HSE06 gives NaCaYF6 in P312 a theoretical least direct gap of 9.16 eV.
HSE06 predicts that Bi₂TeS₂ in R3m has a theoretical least direct gap of 1.21 eV.